First-principles data

## F-43m AlP(111)B on Pmn21 Ag3PSe4(010), fit 2
r2SCAN+rVV10 with HSE06 band edges results
valence band offset (AlP relative to Ag3PSe4): -0.455 eV
conduction band offset (AlP relative to Ag3PSe4): 0.483 eV